{"compound": "Ir₂PdZr", "space_group": "P4/mmm, no. 123", "system": "neutral Pd-site vacancy (V_Pd), supercell of 32 atoms", "method": "HSE", "density of states within about 0.4 eV of the Fermi level [states/eV per atom]": 0.553}
{"compound": "Ta2NbN3", "space_group": "P-6", "system": "Bi substituting for Ta (3-fold site), 1 in 12", "method": "r²SCAN", "remark": "doubtful: two programs disagree under PBEsol", "substitution energy [eV]": 5.77}
{"compound": "(112̄0)-oriented O₆RuTeTl surface", "space_group": "P312, no. 149", "system": "10.5 Å slab", "method": "r²SCAN", "remark": "doubtful: it includes the strain energy of another functional's geometry", "surface energy [J/m²]": 0.67}
{"compound": "Br₆Cs₂Mo", "space_group": "Fm3̄m, no. 225", "method": "PBEsol+DMFT", "largest lasting moment of a d shell in the paramagnet [μB]": 1.899, "largest instantaneous moment of a d shell [μB]": 2.333}
{"compound": "K₄O₅Rh", "space_group": "I4, no. 79", "method": "PBEsol+DMFT", "largest lasting moment of a d shell in the paramagnet [μB]": 1.744, "largest instantaneous moment of a d shell [μB]": 2.200}
{"compound": "FePt₄Rh₅", "space_group": "P4/mmm, no. 123", "method": "GGA-PBEsol", "remark": "not the ground state; without LO-TO splitting", "highest zone-center phonon [cm⁻¹]": 273}
{"compound": "CaIrPtSi₂", "space_group": "P4/nmm, no. 129", "system": "neutral Ca-site vacancy (V_Ca), 30-atom cell, chemical potentials of the pure elements", "method": "rMS-RPBEl", "remark": "doubtful: it includes the strain energy of another functional's geometry", "formation energy [eV]": 3.53}
{"compound": "InLaSc", "space_group": "P4/nmm, no. 129", "system": "Sn dopant on an In site (Sn_In), on 1 of 8 sublattice sites", "method": "r2SCAN+D3(BJ)-ATM", "density of states within about 0.4 eV of the Fermi level [states/eV per atom]": 1.259}